compound & system & functional & remark & result \\
\hline
MoF5 adsorbed on Mo(111) & - & detailed balance with unit sticking on r²SCAN+rVV10//rev-vdW-DF2 & the same calculation in rev-vdW-DF2 missed its lab check on binding energies; some starts fell apart, so it may be short-lived & desorption rate constant at 200 °C, log10(k/s⁻¹) -40.2; desorption rate constant at 300 °C, log10(k/s⁻¹) -29.9; desorption rate constant at 400 °C, log10(k/s⁻¹) -22.7 \\
Sn-substitutional Ga in freestanding ML 1T-SnS2 & - & r²SCAN+rVV10 & such values missed their lab check & (-/+) level relative to the valence band maximum 0.68 eV; (-/+) level's depth below the conduction band minimum 1.28 eV; (+1/-1) charge transition level relative to the vacuum level -6.44 eV \\
bare TiN(100) & reaction [CH3O]* + Ru(EtCp)2 → EtCp* + [CH3O]Ru(EtCp) (Ru(EtCp)2 = bis(ethylcyclopentadienyl)ruthenium) at a full inhibitor layer of trimethoxy(propyl)silane (bound by Si(nPr)(OMe)3 → SiC5H13O2* + CH3O*; 1.7 per nm²), 1.78 nm² cell, gas at 10 Pa & transition-state theory on rev-vdW-DF2//r²SCAN+rVV10 & not checked against measurements; from a constrained structure, not a true saddle; its electronic state is in doubt; the final products' energy is unknown; with estimated vibrations & log10 of the net rate per site in s⁻¹ at 150 °C, for this reaction in the absence of competing ones -67.6; log10 of the net rate per site in s⁻¹ at 250 °C, for this reaction in the absence of competing ones -54.8; log10 of the net rate per site in s⁻¹ at 350 °C, for this reaction in the absence of competing ones -46.1 \\
P_Ir in the outermost atomic layer of Ir(100) & phosphorus relaxes away from the ideal site & BEEF-vdW on rescaled rev-vdW-DF2 geometries & the same calculation in rev-vdW-DF2 missed its lab check on pure metals; the real surface reconstructs, unlike this one & substitutional incorporation energy (P source: gaseous PH3 minus 3/2 H2, Ir sink: crystalline Ir) -1.84 eV; E_segr from a like site at 3.8 Å depth to this site (negative if exothermic) -3.06 eV \\